Calculated properties

According to HISS, TiSn3S4Te4 in C2 has a N(E) within ~0.4 eV of EF of 0.220 states/eV per atom.
According to r²SCAN+SOC, CrB-type yttrium monosilicide in Cmcm, orthorhombic has a N(E) within ~0.4 eV of EF of 0.490 states/eV per atom.
At the AM05 level, Sc_In in hexagonal InTi2N in P63/mmc, hexagonal (1 in 8) shows a N(E) within ~0.4 eV of EF of 0.595 states/eV per atom.
At the HSE06 level, trigonal Ga2Pd2LaBa in P-3m1, trigonal shows a N(E) within ~0.4 eV of EF of 0.665 states/eV per atom.
According to r²SCAN+SOC, Pt2Bi3Te in P-3 has a N(E) within ~0.4 eV of EF of 0.454 states/eV per atom.
At the r²SCAN+SOC level, Bi_Ge in tetragonal NiZrGe in P4/nmm, tetragonal (1 in 8) shows a N(E) within ~0.4 eV of EF of 0.539 states/eV per atom.
According to TM, Ge_In (site 2 of 3) in trigonal In3B3P5As in P3m1, trigonal (1 in 9) has a N(E) within ~0.4 eV of EF of 0.203 states/eV per atom.
At the PBEsol level, Mo_Nb in rhombohedral VNb2Hf2C5 in R-3m, rhombohedral (1 in 8) (remark: doubtful: the cells may differ in a second way, such as a distortion that only some of them made, so their differences needn't come from the stated change) shows a N(E) within ~0.4 eV of EF of 0.308 states/eV per atom.
According to HSE06, Br_S in tetragonal TiCu2AgS4 in I-42m, tetragonal (1 in 16) has a N(E) within ~0.4 eV of EF of 0.472 states/eV per atom.
According to vdW-DF-cx, F_C in hexagonal ZrHfCS in P-6m2, hexagonal (1 in 8) has a N(E) within ~0.4 eV of EF of 0.306 states/eV per atom.
At the r²SCAN+SOC level, neutral Al_Ti (site 2 of 3) in tetragonal Al5CoTaTi3 in P4mm, tetragonal (40-atom cell) shows a N(E) within ~0.4 eV of EF of 0.613 states/eV per atom.
At the mBEEF level, B substituting for N (site 2 of 3) in Nb5WC3N3 in P3m1 (1 in 12) shows a N(E) within ~0.4 eV of EF of 0.433 states/eV per atom.
At the r2SCAN level, neutral Ni_Pt in tetragonal NiPtCoFe in I-4m2, tetragonal (32-atom cell) shows a N(E) within ~0.4 eV of EF of 0.719 states/eV per atom, a spin polarization near the Fermi level of -61.07 %, a total spin magnetic moment of the cell of 48.2 μB and a largest atomic spin magnetic moment of 3.183 μB.
According to PBEsol, neutral v_Ba in tetragonal IrPtBaGe2 in I-4m2, tetragonal (25-atom cell) has a N(E) within ~0.4 eV of EF of 0.357 states/eV per atom.
According to AM05, Hg_Ga in trigonal Al3Ga2NiSc3 in P31m, trigonal (1 in 6) has a N(E) within ~0.4 eV of EF of 0.375 states/eV per atom.
According to r2SCAN, neutral v_Hf in rhombohedral HfScN2 in R-3m, rhombohedral (28-atom cell) has a N(E) within ~0.4 eV of EF of 0.155 states/eV per atom.
At the optPBE-vdW level, Bi_As (site 2 of 2) in monoclinic Sc5As4Se in C2/m, monoclinic (1 in 12) shows a N(E) within ~0.4 eV of EF of 0.260 states/eV per atom.
At the BEEF-vdW level, L12 PtFe3 in Pm-3m, cubic shows a N(E) within ~0.4 eV of EF of 1.109 states/eV per atom, a spin polarization near the Fermi level of -44.66 % and a largest atomic spin magnetic moment of 2.639 μB. As measured, it has an ordered moment of 2.7 μB (ordered fcc, for Fe).
According to PBEsol, neutral v_P in rhombohedral Sc8P3Te3S in R-3m, rhombohedral (30-atom cell) has a N(E) within ~0.4 eV of EF of 0.561 states/eV per atom.
According to HSE06, neutral v_Ba in monoclinic ZnSnBaSb2 in Cc, monoclinic (30-atom cell) (remark: doubtful) has a N(E) within ~0.4 eV of EF of 0.166 states/eV per atom.
According to r²SCAN+SOC, a neutral B interstitial in La2Au7Al3 in P2/m (24-atom cell) has a N(E) within ~0.4 eV of EF of 0.388 states/eV per atom.
At the r²SCAN+D3(BJ) level, neutral Sb_i in monoclinic InPd7Sb2As2 in C2/m, monoclinic (48-atom cell) shows a N(E) within ~0.4 eV of EF of 0.332 states/eV per atom.
At the AM05 level, tetragonal Al4Co2TaTi in P4mm, tetragonal shows a N(E) within ~0.4 eV of EF of 0.713 states/eV per atom.
At the r2SCAN level, HfTaAl4 in F-43m shows a N(E) within ~0.4 eV of EF of 0.428 states/eV per atom.
According to HISS, a neutral O interstitial in BaW4O12 in Im-3m (34-atom cell) has a N(E) within ~0.4 eV of EF of 0.270 states/eV per atom.
According to PBEsol, rhombohedral Sc2SbS in R-3m, rhombohedral has a N(E) within ~0.4 eV of EF of 0.465 states/eV per atom.
According to r²SCAN-L, cubic InSc3S in Pm-3m, cubic has a N(E) within ~0.4 eV of EF of 0.641 states/eV per atom.
At the r2SCAN level, Cu_Ir in L12 Ir3Ta (1 in 24) shows a N(E) within ~0.4 eV of EF of 0.370 states/eV per atom.
At the r²SCAN-L level, Ni_Pt in cubic GaIn8Pt3 in Pm-3m, cubic (1 in 6) shows a N(E) within ~0.4 eV of EF of 0.344 states/eV per atom.
At the rVV10 level, rhombohedral AlRu4Nb2Ti in R-3m, rhombohedral shows a N(E) within ~0.4 eV of EF of 0.583 states/eV per atom.
At the TPSS level, Ag_Zn in cubic Zn2Ni6C in Fm-3m, cubic (1 in 8) (remark: doubtful) shows a N(E) within ~0.4 eV of EF of 0.632 states/eV per atom.
At the r2SCAN level, tetragonal Pd2PtZr in P4/mmm, tetragonal shows a N(E) within ~0.4 eV of EF of 0.473 states/eV per atom.